Relaxed structures from a DFT study of these cases:
- an As dangling bond (backed by one As, one Ga and one In) with added O near the interface of Al2O3 on As-terminated In0.5Ga0.5As(001)
- an As dangling bond (backed by one As, one Ga and one In) near the interface of Al2O3 on As-terminated In0.5Ga0.5As(001)

They can include metastable forms and reference structures, such as a clean host or a free molecule. Learned potentials proposed many of the starting structures, and made any amorphous part.

A periodic cell (Al58As56Ga24H3In24O82, charge -1), relaxed in r2SCAN:
247
Lattice="11.849 0 0 0 11.7451 0 -0.5169 -0.4714 31.2563" pbc="T T T"
As 0.964 0.737 0.242
As 7.955 2.083 0.229
As 4.145 4.687 0.195
As 8.139 7.716 0.26
As 10.652 4.792 0.382
H 5.249 5.711 0.409
As 0.664 6.468 0.455
As 3.507 9.348 0.631
As 9.625 9.68 0.636
In 11.818 2.738 1.579
In 5.827 8.695 1.555
Ga 2.68 11.45 1.613
Ga 8.545 -0.014 1.731
In 5.745 2.919 1.675
Ga 2.627 5.686 1.884
Ga 9.03 5.902 1.856
In 11.719 8.569 1.872
As 4.147 1.271 3.023
As 10.109 1.347 3.119
As 7.414 4.38 3.122
As 4.21 7.152 3.171
As 7.295 10.139 3.215
As 1.448 4.086 3.305
As 1.423 10.089 3.302
As 10.171 7.244 3.513
Ga 8.718 2.786 4.587
Ga 2.884 2.682 4.68
In 5.741 5.681 4.697
Ga 2.844 8.593 4.674
In 5.699 11.623 4.651
In 11.617 11.569 4.674
In 11.752 5.606 4.79
Ga 8.692 8.703 4.777
As 1.47 1.231 6.132
As 7.371 1.305 6.1
As 4.178 10.09 6.146
As 4.219 4.143 6.177
As 10.069 4.169 6.169
As 1.51 7.125 6.18
As 7.334 7.167 6.175
As 10.091 10.116 6.223
In -0.126 2.708 7.607
Ga 2.847 5.631 7.621
Ga 8.723 5.682 7.619
In -0.123 8.586 7.638
Ga 2.815 11.514 7.634
Ga 8.721 11.592 7.622
In 5.812 2.707 7.671
In 5.768 8.64 7.661
As 4.208 1.209 9.117
As 10.123 1.254 9.087
As 1.471 4.177 9.083
As 7.391 4.213 9.122
As 4.199 7.096 9.086
As 10.112 7.114 9.103
As 1.484 10.041 9.12
As 7.394 10.105 9.106
Ga 2.836 2.697 10.547
Ga 8.782 2.731 10.55
In -0.16 5.598 10.573
In 5.769 5.659 10.607
Ga 2.847 8.528 10.575
Ga 8.765 8.625 10.568
In -0.131 11.52 10.561
In 5.82 11.524 10.645
As 1.456 1.262 12.017
As 1.444 7.058 12.018
As 7.4 7.136 12.024
As 4.27 9.941 12.041
As 7.45 1.302 12.059
As 4.193 4.129 12.052
As 10.152 4.091 12.084
As 10.145 10.075 12.056
Ga 8.749 5.619 13.432
Ga 2.864 11.471 13.35
Ga 8.855 -0.118 13.545
Ga 2.748 5.54 13.495
In -0.114 8.553 13.5
In -0.122 2.62 13.649
In 5.857 2.743 13.572
In 5.892 8.555 13.652
As 4.218 1.143 14.812
As 1.501 10.092 14.846
As 4.16 6.947 14.904
As 10.067 7.059 14.895
As 7.574 10.16 14.984
As 1.451 4.093 15.131
As 7.43 4.283 15.053
As 10.222 1.172 15.262
Ga 3.011 8.698 16.201
Ga 2.814 2.362 16.434
In 5.739 11.468 16.387
Ga 8.78 2.828 16.544
In 11.575 5.626 16.466
Ga 8.943 8.632 16.47
In 5.677 5.581 16.587
In 0.046 11.273 16.748
As 1.165 7.569 17.549
As 6.654 7.902 17.513
As 7.297 1.363 17.841
As 4.707 9.526 17.804
H 8.387 0.314 17.875
As 2.215 0.448 17.864
As 4.402 3.548 17.851
As 10.956 9.146 18.14
As 9.976 4.471 18.251
Al 2.856 5.027 18.822
O 2.171 6.733 18.879
O 1.371 4.54 19.71
O 9.633 11.425 19.705
Al -0.14 3.664 19.842
O 6.843 5.962 19.836
O -0.05 1.883 19.9
Al 6.893 7.912 19.928
Al 8.596 5.756 19.958
Al 1.536 1.013 20.131
O 4.669 0.52 20.178
O 6.895 9.7 20.154
Al 7.399 1.817 20.306
O 3.785 5.389 20.391
O 8.742 7.533 20.403
Al 10.368 1.012 20.473
Al 4.384 2.172 20.486
O 9.12 2.322 20.485
Al 8.321 10.694 20.518
O 6.049 2.941 20.633
Al 5.64 10.953 20.671
O 2.608 2.277 20.831
Al 5.415 5.847 20.864
Al 2.039 6.018 20.877
O 7.172 0.21 21.034
O 5.45 7.617 21.115
O 1.043 -0.184 21.283
O 2.587 7.62 21.521
O 11.132 3.837 21.564
O 8.727 4.993 21.577
O 0.319 6.45 21.574
Al 9.829 8.272 21.668
O -0.353 8.903 21.938
O 9.094 9.895 21.89
Al 9.31 3.344 21.961
Al 4.114 8.396 22.029
O 4.672 10.147 21.997
O 10.455 0.764 22.267
O 1.984 4.816 22.341
O 4.374 2.806 22.442
Al 2.607 3.177 22.418
Al 6.092 3.414 22.399
O 6.205 5.219 22.39
Al 0.586 10.4 22.431
O 7.713 2.584 22.531
Al 1.038 7.853 22.481
Al 0.21 4.997 22.56
Al 7.896 5.946 22.893
O 9.251 7.2 22.987
O 1.839 9.427 23.158
Al 9.687 10.907 23.219
Al 11.373 1.902 23.305
O 1.18 2.547 23.281
O 10.007 2.999 23.64
Al 4.73 11.063 23.575
O 5.819 0.819 23.713
O 4.102 7.8 23.742
O 11.349 10.799 23.856
O 8.405 0.082 23.984
Al 7.405 1.553 23.959
O 3.464 0.592 24.096
O 7.074 7.111 24.236
O 1.234 7.236 24.152
O 6.114 3.202 24.272
O 11.429 5.155 24.257
Al 4.558 2.052 24.355
O 8.294 4.9 24.351
O 6.078 10.08 24.357
O 9.002 9.494 24.534
O 3.2 3.363 24.641
Al 8.781 7.767 24.618
Al 2.558 8.578 24.595
Al 9.933 4.317 24.835
Al 5.386 7.239 24.791
O 3.72 10.041 24.858
Al 7.66 10.511 24.943
O -0.046 1.501 25.003
Al 1.542 2.519 25.136
Al 6.67 4.672 25.076
O 5.123 5.532 25.269
Al -0.143 -0.186 25.398
Al 0.846 5.932 25.363
Al 2.97 -0.214 25.655
O 7.867 1.715 25.772
Al 3.619 4.659 25.797
O 2.536 5.975 25.982
O 9.553 7.022 25.954
Al 5.263 9.915 25.976
O 1.32 10.82 25.967
O 4.908 2.03 26.224
O 0.981 3.867 26.169
O 2.401 1.394 26.263
O 5.303 8.154 26.319
O 2.213 8.507 26.35
O 9.849 3.501 26.403
O 10.297 0.095 26.472
Al 9.495 1.716 26.557
O 7.061 10.326 26.586
Al 6.524 2.369 26.726
O 6.812 4.13 26.727
O 0.307 6.683 26.929
O 4.368 11.187 26.876
Al 10.617 7.569 27.203
O 11.132 9.277 27.263
Al 1.118 9.617 27.355
Al 3.489 2.082 27.495
O 3.485 3.9 27.457
Al 2.158 7.042 27.471
Al 1.117 3.723 27.935
Al 5.21 7.674 28.048
Al 10.591 10.856 27.968
Al 9.688 3.758 28.248
Al 7.64 10.082 28.248
O 9.351 1.988 28.333
Al 6.754 4.881 28.319
O 3.836 6.591 28.289
O 6.867 2.07 28.402
O 6.585 6.615 28.404
O 8.325 8.529 28.41
O 0.421 11.17 28.394
O 1.804 2.179 28.591
O 11.348 4.166 28.62
Al 4.718 11.274 28.634
O 8.463 4.955 28.732
O 1.697 5.326 28.711
O 1.748 8.489 28.679
O 9.017 11.164 28.7
O 10.324 6.819 28.812
O 4.693 9.217 28.775
O 4.417 1.393 28.888
Al 3.613 4.938 28.972
O 6.511 11.241 29.008
Al 8.424 6.904 29.063
Al 7.981 0.864 29.173
O 5.42 4.149 29.203
O 2.946 11.079 29.187
Al 1.525 0.508 29.334
Al -0.078 5.796 29.271
Al 3.051 9.314 29.582
Al 5.644 2.402 29.678
H 9.525 9.41 30.46

A periodic cell (Al58As56Ga24H3In24O82, charge +1), relaxed in r2SCAN:
247
Lattice="11.849 0 0 0 11.7451 0 -0.5169 -0.4714 31.2563" pbc="T T T"
As 8.037 2.112 0.186
As 4.16 4.747 0.159
As 0.589 6.529 0.248
As 8.315 7.762 0.195
As 0.904 0.711 0.296
As 10.622 4.82 0.311
H 5.235 5.804 0.353
As 9.736 9.773 0.59
As 3.738 9.496 0.937
In 6.233 8.924 1.334
In -0.023 2.83 1.563
In 5.721 3.02 1.589
Ga 8.63 0.094 1.677
Ga 2.486 5.785 1.66
Ga 9.096 5.95 1.847
In 11.75 8.587 1.813
Ga 2.567 11.622 1.841
As 3.884 7.615 2.664
As 4.17 1.401 3.025
As 7.402 4.478 3.013
As 10.092 1.508 3.098
As 1.455 4.237 3.233
As 7.382 10.304 3.209
As 1.272 10.202 3.344
As 10.19 7.332 3.487
In 5.69 -0.031 4.64
Ga 2.877 2.847 4.629
Ga 8.684 2.909 4.59
Ga 2.735 8.759 4.648
In 11.542 0.036 4.711
In 5.886 5.823 4.659
Ga 8.755 8.847 4.746
In 11.746 5.694 4.778
As 1.468 1.404 6.09
As 7.33 1.433 6.067
As 10.035 4.289 6.144
As 4.19 4.388 6.055
As 1.477 7.249 6.143
As 7.338 7.374 6.14
As 4.136 10.199 6.095
As 10.075 10.264 6.226
Ga 2.784 -0.088 7.597
Ga 8.671 -0.022 7.623
In 11.69 2.834 7.607
In 5.773 2.891 7.603
Ga 2.812 5.797 7.61
Ga 8.695 5.806 7.605
In 11.705 8.722 7.633
In 5.711 8.781 7.658
As 4.164 1.385 9.044
As 1.43 4.333 9.044
As 10.079 1.38 9.064
As 7.342 4.356 9.085
As 4.159 7.231 9.072
As 10.062 7.259 9.066
As 1.449 10.195 9.085
As 7.336 10.245 9.085
Ga 2.782 2.843 10.518
Ga 8.729 2.858 10.528
In 5.752 -0.065 10.61
In 11.663 -0.104 10.557
In 11.628 5.74 10.557
In 5.711 5.776 10.604
Ga 2.788 8.67 10.557
Ga 8.698 8.75 10.56
As 1.4 1.408 11.973
As 7.379 1.441 12.024
As 10.084 4.228 12.049
As 4.131 4.253 12.038
As 1.379 7.204 11.991
As 7.327 7.26 12.004
As 4.204 10.088 11.995
As 10.083 10.189 12.034
Ga 2.791 -0.14 13.314
Ga 8.658 5.726 13.425
Ga 8.766 -0.005 13.504
Ga 2.675 5.675 13.478
In -0.191 8.667 13.513
In -0.174 2.771 13.616
In 5.788 2.858 13.576
In 5.781 8.661 13.626
As 4.139 1.253 14.795
As 1.427 10.25 14.811
As 4.036 7.095 14.909
As 9.984 7.146 14.876
As 7.453 10.274 14.925
As 1.392 4.229 15.116
As 7.303 4.43 15.065
As 10.131 1.32 15.176
Ga 2.861 8.83 16.239
In 5.623 -0.208 16.379
Ga 2.768 2.509 16.428
Ga 8.812 8.751 16.382
Ga 8.675 2.927 16.483
In 11.515 5.736 16.474
In 5.479 5.688 16.633
In -0.086 11.442 16.669
As 0.897 7.815 17.525
As 6.571 7.964 17.504
H 8.397 0.335 17.761
As 2.12 0.563 17.797
As 7.284 1.368 17.781
As 4.479 3.499 17.827
As 4.644 9.591 17.832
As 10.748 9.342 17.987
As 9.914 4.497 18.211
O 1.578 7.386 19.072
Al 2.911 4.002 19.533
O 9.585 -0.271 19.734
O 1.279 4.645 19.684
Al -0.243 3.723 19.833
O 6.785 5.918 19.818
Al 8.542 5.715 19.936
Al 6.867 7.859 19.914
O -0.054 1.938 19.958
Al 1.523 1.042 20.085
Al 7.412 1.757 20.22
O 6.896 9.633 20.185
O 4.49 0.337 20.327
O 3.671 5.348 20.445
Al 1.895 6.338 20.425
O 8.729 7.483 20.372
Al 10.355 1.035 20.497
O 9.097 2.329 20.501
Al 8.306 10.661 20.518
O 2.673 2.493 20.697
O 6.023 2.792 20.708
Al 5.612 10.836 20.683
Al 4.433 1.951 20.766
Al 5.345 5.794 20.852
O 7.116 0.172 20.983
O 5.429 7.553 21.117
O 1.129 -0.141 21.289
O 2.608 7.623 21.51
O 11.087 3.906 21.551
O 8.649 4.962 21.561
O 0.374 6.452 21.561
Al 9.849 8.221 21.627
O -0.324 8.899 21.946
O 9.108 9.84 21.869
Al 9.302 3.353 21.971
Al 4.128 8.324 22.072
O 4.74 10.04 22.077
O 10.447 0.735 22.278
O 6.136 5.14 22.378
Al 0.667 10.397 22.403
O 4.354 2.603 22.522
Al 6.108 3.339 22.453
Al 0.23 5.014 22.54
Al 1.083 7.837 22.489
O 7.744 2.571 22.602
O 1.906 4.639 22.657
Al 2.617 3.106 22.759
Al 7.828 5.916 22.868
O 9.244 7.145 22.942
O 1.89 9.414 23.18
Al 9.737 10.82 23.195
Al 11.318 1.807 23.401
O 1.215 2.167 23.449
O 10.046 3.021 23.634
Al 4.817 10.944 23.635
O 5.911 0.72 23.748
O 4.098 7.711 23.787
O 11.414 10.816 23.831
Al 7.508 1.453 23.943
O 8.469 -0.021 23.98
O 3.558 0.45 24.18
O 7.064 7.102 24.198
O 1.217 7.27 24.196
O 6.066 3.139 24.309
O 8.243 4.875 24.333
O 11.431 5.175 24.26
Al 4.641 1.893 24.428
O 6.146 9.992 24.452
Al 8.786 7.707 24.564
Al 2.578 8.528 24.631
O 9.062 9.423 24.567
O 3.219 3.207 24.677
Al 9.915 4.383 24.799
Al 5.406 7.191 24.83
O 3.778 9.921 24.928
Al 7.736 10.46 25.02
Al 6.67 4.571 25.12
O -0.349 1.465 25.207
Al 1.532 2.374 25.256
O 5.146 5.473 25.327
Al 0.841 5.93 25.327
Al -0.178 -0.326 25.447
Al 2.989 -0.368 25.704
O 8.053 1.704 25.698
Al 3.638 4.556 25.798
O 9.582 6.905 25.87
O 2.507 5.84 25.96
O 1.312 10.695 25.994
Al 5.323 9.858 26.065
O 2.42 1.24 26.313
O 5.014 1.824 26.271
O 9.894 3.566 26.346
O 0.991 3.68 26.262
Al 9.801 1.695 26.361
O 5.379 8.092 26.39
O 2.242 8.381 26.419
O 10.263 -0.118 26.516
Al 6.67 2.198 26.686
O 7.088 10.402 26.665
O 6.843 3.982 26.754
O 0.299 6.546 27.016
O 4.284 10.99 27.021
Al 10.582 7.498 27.139
O 11.159 9.16 27.27
O 3.561 3.732 27.43
Al 1.129 9.473 27.402
Al 3.575 1.914 27.511
Al 2.232 6.877 27.485
Al 1.147 3.574 28.007
Al 10.59 10.716 28.006
Al 9.77 3.777 28.132
Al 5.229 7.542 28.088
O 9.62 1.98 28.215
O 3.907 6.391 28.22
O 7.032 1.774 28.338
Al 6.795 4.75 28.338
O 8.32 8.507 28.351
Al 7.608 10.082 28.352
O 6.613 6.492 28.451
O 0.441 11.012 28.46
O -0.451 4.138 28.629
O 1.849 2.031 28.658
O 8.502 4.869 28.709
O 1.784 5.203 28.673
O 10.276 6.764 28.729
O 1.708 8.279 28.761
Al 4.651 11.051 28.778
O 9.045 11.138 28.801
O 4.453 1.209 28.927
Al 3.683 4.76 28.932
O 4.552 8.929 28.938
Al -0.01 5.837 29
Al 8.425 6.867 28.984
Al 8.423 1.031 29.175
O 5.514 3.901 29.196
O 6.332 10.867 29.222
Al 1.529 0.372 29.411
O 2.922 10.867 29.445
Al 5.798 2.135 29.592
Al 2.969 9.067 29.716
H 9.639 9.469 30.415

A periodic cell (Al58As56Ga24H3In24O82, net moment 1 μB), relaxed in r2SCAN:
247
Lattice="11.849 0 0 0 11.7451 0 -0.5169 -0.4714 31.2563" pbc="T T T"
As 0.943 0.748 0.238
As 7.953 2.082 0.215
As 4.133 4.685 0.178
As 8.153 7.7 0.263
As 10.638 4.814 0.369
H 5.218 5.731 0.386
As 0.65 6.488 0.406
As 9.603 9.689 0.627
As 4.011 9.936 0.646
In 11.794 2.769 1.57
Ga 8.54 0.008 1.724
In 5.751 2.963 1.656
In 5.977 8.606 1.699
Ga 2.631 11.658 1.743
Ga 2.576 5.671 1.83
In 11.688 8.574 1.849
Ga 9.042 5.916 1.873
As 4.165 1.376 3.085
As 10.091 1.383 3.104
As 7.406 4.418 3.108
As 4.123 7.199 3.105
As 1.419 4.118 3.303
As 1.422 10.098 3.255
As 7.332 10.195 3.272
As 10.166 7.279 3.522
Ga 8.704 2.824 4.592
In 11.617 11.612 4.648
Ga 2.867 2.765 4.717
In 5.73 5.749 4.654
Ga 2.823 8.649 4.686
In 5.683 11.657 4.683
In 11.736 5.641 4.802
Ga 8.712 8.752 4.813
As 1.448 1.281 6.119
As 7.352 1.359 6.099
As 4.204 4.241 6.166
As 10.042 4.21 6.167
As 1.486 7.178 6.172
As 7.304 7.225 6.158
As 4.149 10.133 6.153
As 10.104 10.177 6.226
Ga 8.703 -0.102 7.624
In 11.693 2.748 7.613
Ga 2.819 5.7 7.631
Ga 8.683 5.727 7.614
Ga 2.778 11.569 7.639
In 5.785 2.772 7.662
In 11.706 8.636 7.655
In 5.74 8.682 7.673
As 4.169 1.279 9.098
As 10.087 1.306 9.088
As 1.43 4.242 9.069
As 7.352 4.271 9.117
As 4.16 7.155 9.093
As 10.064 7.169 9.088
As 1.447 10.103 9.123
As 7.361 10.163 9.094
Ga 2.793 2.766 10.54
Ga 8.74 2.785 10.549
In 5.721 5.705 10.614
In 11.637 5.659 10.571
Ga 2.798 8.586 10.581
Ga 8.714 8.674 10.571
In 5.773 11.582 10.632
In 11.671 11.57 10.574
As 1.409 1.334 11.997
As 7.39 1.366 12.043
As 1.385 7.123 12.015
As 7.337 7.191 12.021
As 4.216 10.004 12.024
As 4.139 4.188 12.058
As 10.096 4.156 12.075
As 10.092 10.121 12.054
Ga 2.805 11.535 13.329
Ga 8.675 5.667 13.435
Ga 8.782 -0.068 13.519
Ga 2.688 5.607 13.5
In -0.176 8.604 13.524
In -0.157 2.705 13.633
In 5.803 2.796 13.582
In 5.797 8.589 13.648
As 4.152 1.193 14.803
As 1.437 10.187 14.831
As 4.046 7.034 14.934
As 9.998 7.088 14.891
As 7.47 10.213 14.94
As 1.405 4.165 15.14
As 7.317 4.374 15.071
As 10.146 1.261 15.197
Ga 2.869 8.772 16.259
Ga 2.781 2.441 16.438
Ga 8.833 8.698 16.397
In 5.641 11.485 16.38
Ga 8.694 2.882 16.488
In 11.536 5.689 16.488
In 5.509 5.64 16.644
In -0.071 11.385 16.69
As 6.582 7.929 17.513
As 0.918 7.758 17.56
H 8.409 0.294 17.763
As 2.132 0.51 17.82
As 7.299 1.327 17.781
As 4.5 3.448 17.826
As 4.652 9.554 17.843
As 10.761 9.287 18.01
As 9.915 4.477 18.221
O 1.609 7.33 19.098
Al 2.924 4.019 19.486
O 9.598 -0.277 19.723
O 1.284 4.636 19.667
Al -0.234 3.715 19.837
O 6.807 5.923 19.83
O -0.033 1.933 19.949
Al 8.563 5.719 19.944
Al 6.879 7.865 19.921
Al 1.554 1.056 20.099
Al 7.443 1.75 20.209
O 6.905 9.642 20.174
O 4.527 0.386 20.301
O 3.712 5.334 20.419
O 8.737 7.488 20.392
Al 10.378 1.024 20.486
O 9.123 2.319 20.507
Al 1.889 6.288 20.484
Al 8.318 10.663 20.516
Al 4.474 2.014 20.699
O 2.699 2.527 20.659
O 6.085 2.822 20.683
Al 5.619 10.857 20.658
Al 5.366 5.807 20.856
O 7.132 0.175 20.983
O 5.428 7.568 21.109
O 1.156 -0.112 21.314
O 0.3 6.487 21.547
O 2.597 7.611 21.511
O 11.109 3.889 21.563
O 8.689 4.959 21.564
Al 9.866 8.234 21.635
O -0.321 8.933 21.922
O 9.112 9.854 21.873
Al 9.321 3.34 21.982
Al 4.112 8.349 22.043
O 4.712 10.072 22.033
O 10.49 0.722 22.262
Al 6.146 3.364 22.431
O 6.18 5.165 22.381
Al 0.656 10.419 22.408
O 4.385 2.688 22.466
O 1.945 4.787 22.484
Al 0.224 5.042 22.534
Al 1.067 7.856 22.47
O 7.764 2.573 22.608
Al 2.658 3.245 22.656
Al 7.889 5.92 22.873
O 9.268 7.163 22.962
O 1.889 9.428 23.154
Al 9.739 10.843 23.201
Al 11.4 1.84 23.321
O 1.251 2.357 23.295
O 10.065 2.975 23.64
Al 4.778 10.997 23.588
O 5.876 0.764 23.73
O 4.099 7.755 23.758
O 11.405 10.789 23.847
O 8.464 0.019 23.984
Al 7.47 1.48 23.963
O 3.525 0.523 24.121
O 7.083 7.074 24.219
O 1.215 7.275 24.164
O 6.092 3.177 24.29
O 8.301 4.87 24.336
O 11.429 5.165 24.255
Al 4.612 1.971 24.385
O 6.123 10.024 24.374
O 9.053 9.44 24.531
O 3.215 3.313 24.603
Al 8.806 7.717 24.592
Al 2.569 8.559 24.607
Al 9.95 4.302 24.823
Al 5.398 7.209 24.788
O 3.759 9.983 24.888
Al 7.712 10.455 24.949
O -0.086 1.472 25.055
Al 6.679 4.647 25.07
Al 1.53 2.437 25.16
O 5.128 5.504 25.276
Al 0.84 5.95 25.328
Al -0.127 -0.237 25.41
Al 3.005 -0.276 25.669
O 7.912 1.679 25.76
Al 3.619 4.625 25.773
O 9.559 6.977 25.947
O 2.523 5.932 25.96
Al 5.309 9.875 25.991
O 1.342 10.774 25.985
O 4.936 1.976 26.236
O 1 3.788 26.175
O 2.432 1.339 26.262
O 5.343 8.114 26.328
O 9.866 3.482 26.392
O 2.231 8.463 26.382
O 10.307 0.026 26.481
Al 9.557 1.682 26.526
O 7.103 10.299 26.595
Al 6.563 2.333 26.704
O 6.833 4.095 26.719
O 0.311 6.64 26.944
O 4.402 11.138 26.895
Al 10.614 7.535 27.192
O 11.15 9.232 27.279
O 3.513 3.858 27.429
Al 1.131 9.57 27.374
Al 3.513 2.042 27.492
Al 2.172 6.979 27.471
Al 1.121 3.675 27.931
Al 5.23 7.622 28.044
Al 10.603 10.811 27.978
Al 9.701 3.724 28.225
O 9.384 1.949 28.311
Al 6.767 4.83 28.314
O 3.852 6.542 28.278
Al 7.659 10.051 28.261
O 6.892 2.029 28.383
O 6.6 6.564 28.411
O 8.328 8.492 28.416
O 0.432 11.123 28.415
O 1.827 2.14 28.589
O 11.359 4.13 28.619
Al 4.741 11.247 28.645
O 8.474 4.91 28.732
O 1.716 5.285 28.687
O 1.759 8.429 28.725
O 9.038 11.126 28.725
O 10.315 6.783 28.795
O 4.701 9.15 28.796
O 4.43 1.354 28.895
Al 3.633 4.885 28.948
Al 8.427 6.859 29.041
O 6.525 11.201 29.021
Al 8.02 0.844 29.159
O 5.431 4.099 29.198
Al -0.066 5.777 29.212
O 2.953 11.036 29.177
Al 1.536 0.478 29.332
Al 3.065 9.275 29.56
Al 5.674 2.356 29.661
H 9.488 9.404 30.447

A periodic cell (Al58As56Ga24H3In24O82, charge -2, net moment 1 μB), relaxed in r2SCAN:
247
Lattice="11.849 0 0 0 11.7451 0 -0.5169 -0.4714 31.2563" pbc="T T T"
As 0.951 0.749 0.228
As 7.954 2.083 0.228
As 4.145 4.711 0.224
As 8.119 7.726 0.252
As 10.633 4.805 0.389
H 5.25 5.731 0.455
As 0.645 6.479 0.464
As 3.478 9.354 0.633
As 9.598 9.692 0.638
In 11.798 2.745 1.575
In 5.797 8.704 1.558
Ga 2.652 11.459 1.614
Ga 8.521 -0.002 1.734
In 5.73 2.922 1.676
Ga 2.603 5.705 1.894
Ga 9.005 5.919 1.857
In 11.691 8.583 1.873
As 4.115 1.287 3.023
As 10.079 1.364 3.119
As 7.386 4.395 3.123
As 4.175 7.171 3.184
As 7.255 10.161 3.213
As 1.414 4.103 3.307
As 1.388 10.106 3.305
As 10.136 7.265 3.517
Ga 8.685 2.803 4.592
Ga 2.845 2.7 4.683
In 5.704 5.691 4.699
Ga 2.801 8.61 4.686
In 5.656 11.638 4.659
In 11.578 11.586 4.678
In 11.715 5.623 4.795
Ga 8.646 8.726 4.774
As 1.422 1.256 6.131
As 7.324 1.329 6.102
As 4.171 4.164 6.178
As 10.024 4.193 6.172
As 1.46 7.148 6.191
As 7.282 7.196 6.17
As 4.127 10.112 6.154
As 10.033 10.146 6.218
In 11.673 2.73 7.616
Ga 2.797 5.648 7.632
Ga 8.669 5.714 7.616
In 11.658 8.616 7.637
Ga 2.753 11.536 7.639
Ga 8.665 11.616 7.634
In 5.757 2.727 7.678
In 5.709 8.655 7.671
As 4.139 1.236 9.115
As 10.062 1.287 9.093
As 1.415 4.199 9.091
As 7.325 4.256 9.11
As 4.135 7.119 9.098
As 10.046 7.148 9.101
As 1.396 10.082 9.117
As 7.328 10.13 9.111
Ga 8.714 2.782 10.541
Ga 2.771 2.712 10.57
In 11.631 5.641 10.569
In 5.713 5.686 10.632
Ga 2.74 8.548 10.562
Ga 8.693 8.651 10.584
In 5.736 11.543 10.647
In 11.652 11.566 10.595
As 7.363 1.355 12.019
As 1.363 7.089 12.036
As 4.137 9.972 12.002
As 1.385 1.303 12.062
As 10.085 4.15 12.069
As 4.123 4.155 12.062
As 7.338 7.166 12.053
As 10.073 10.102 12.062
Ga 2.757 11.457 13.399
Ga 8.757 -0.064 13.498
Ga 2.666 5.548 13.52
Ga 8.722 5.667 13.476
In -0.209 8.574 13.541
In 5.774 2.751 13.585
In 5.708 8.561 13.598
In -0.184 2.734 13.666
As 4.121 1.157 14.821
As 7.284 10.287 14.823
As 4.054 6.958 14.927
As 1.428 10.055 14.912
As 7.39 4.28 15.045
As 9.975 7.136 14.981
As 10.123 1.251 15.177
As 1.329 4.228 15.202
Ga 8.601 8.829 16.252
Ga 2.649 2.382 16.377
Ga 2.822 8.575 16.359
In 5.619 -0.218 16.483
In 5.667 5.621 16.532
Ga 8.748 2.857 16.568
In -0.188 5.996 16.692
In -0.16 11.324 16.659
As 6.563 7.915 17.506
As 4.435 3.426 17.705
As 2.075 0.435 17.769
As 10.331 9.396 17.847
As 4.64 9.5 17.826
H 8.391 0.292 17.867
As 7.319 1.363 17.898
As 1.294 7.685 18.12
As 10.034 4.501 18.24
Al 2.998 4.831 18.891
O 2.528 6.546 18.974
O 1.45 4.439 19.706
O 9.667 11.434 19.74
Al -0.101 3.644 19.831
O 6.915 5.923 19.825
O 4.741 0.404 19.912
O 0.014 1.867 19.932
Al 4.456 2.087 19.924
Al 6.949 7.867 19.906
Al 8.671 5.726 19.955
Al 1.59 0.966 20.094
O 6.948 9.649 20.135
O 8.797 7.506 20.399
Al 10.418 1.012 20.482
Al 7.43 1.803 20.461
O 9.172 2.313 20.487
O 3.923 5.166 20.475
Al 8.353 10.663 20.511
O 5.962 2.844 20.637
Al 5.663 10.889 20.593
O 2.8 2.189 20.709
Al 5.506 5.785 20.879
Al 2.177 5.97 20.851
O 7.174 0.148 21.047
O 5.517 7.562 21.117
O 1.12 -0.216 21.275
O 0.418 6.404 21.535
O 2.683 7.569 21.526
O 11.197 3.792 21.584
O 8.797 4.979 21.586
Al 9.87 8.257 21.667
O -0.297 8.858 21.911
O 9.148 9.882 21.887
Al 9.356 3.33 21.957
Al 4.192 8.368 22.026
O 4.706 10.14 21.971
O 10.526 0.757 22.266
Al 2.695 3.118 22.256
O 2.065 4.763 22.305
O 7.696 2.523 22.429
Al 6.034 3.358 22.399
O 6.283 5.159 22.401
Al 0.633 10.363 22.412
Al 0.306 4.969 22.54
Al 1.109 7.806 22.452
O 4.371 2.852 22.692
Al 7.955 5.917 22.898
O 9.292 7.192 22.989
O 1.881 9.383 23.143
O 1.301 2.517 23.229
Al 9.733 10.921 23.201
Al -0.386 1.929 23.253
O 10.024 2.958 23.631
Al 4.761 11.062 23.564
O 5.845 0.804 23.744
O 4.164 7.783 23.747
O 11.394 10.771 23.838
O 8.436 0.09 23.954
Al 7.423 1.565 23.958
O 3.489 0.575 24.123
O 1.302 7.179 24.135
O -0.354 5.109 24.236
O 7.119 7.084 24.242
O 6.257 3.153 24.312
O 6.108 10.054 24.335
Al 4.562 2.061 24.381
O 8.367 4.89 24.358
O 9.029 9.498 24.528
Al 8.815 7.771 24.612
Al 2.603 8.548 24.585
O 3.237 3.35 24.826
Al 9.997 4.283 24.82
Al 5.436 7.219 24.804
O 3.753 10.021 24.853
Al 7.684 10.52 24.911
O 0.034 1.508 24.951
Al 1.619 2.52 25.139
Al 6.743 4.66 25.082
O 5.187 5.512 25.291
Al -0.087 -0.173 25.358
Al 0.905 5.883 25.367
Al 3.004 -0.233 25.666
O 7.917 1.675 25.789
Al 3.687 4.665 25.872
O 2.587 5.97 26.017
O 9.579 7.03 25.956
Al 5.297 9.902 25.958
O 1.349 10.803 25.953
O 0.993 3.865 26.182
O 2.421 1.359 26.306
O 4.95 2.009 26.256
O 5.342 8.144 26.33
O 2.241 8.494 26.341
O 9.895 3.487 26.399
O 10.369 0.11 26.453
Al 9.535 1.707 26.561
O 7.092 10.33 26.562
Al 6.572 2.359 26.714
O 6.865 4.121 26.741
O 0.341 6.669 26.915
O 4.399 11.155 26.882
Al 10.659 7.56 27.189
O 11.163 9.27 27.256
Al 1.147 9.609 27.338
Al 3.525 2.08 27.502
O 3.521 3.9 27.526
Al 2.186 7.04 27.478
Al 1.147 3.726 27.947
Al 10.633 10.857 27.942
Al 5.242 7.672 28.063
Al 9.72 3.756 28.241
Al 7.671 10.087 28.22
O 9.389 1.986 28.339
Al 6.788 4.867 28.333
O 3.867 6.592 28.316
O 6.904 2.069 28.4
O 6.614 6.602 28.406
O 8.333 8.531 28.414
O 0.458 11.159 28.39
O 1.823 2.185 28.615
O 11.374 4.168 28.635
Al 4.749 11.265 28.635
O 8.502 4.955 28.733
O 1.715 5.339 28.731
O 1.775 8.489 28.672
O 9.053 11.166 28.665
O 10.352 6.827 28.805
O 4.719 9.21 28.8
O 4.447 1.384 28.9
Al 3.639 4.947 29.016
O 6.547 11.238 28.997
Al 8.449 6.903 29.051
Al 8.015 0.861 29.164
O 5.465 4.146 29.244
O 2.976 11.08 29.197
Al 1.55 0.509 29.329
Al -0.058 5.8 29.277
Al 3.069 9.316 29.584
Al 5.681 2.392 29.672
H 9.488 9.436 30.462
